{"formula": "orthorhombic Mo3Ga2B2", "sg": "#71", "xc": "rev-vdW-DF2", "remark": "doubtful: it includes the strain energy of another functional's geometry", "energy of mixing from Mo3B4 and Mo3Ga4 in the Immm structure [meV/atom]": 299.5}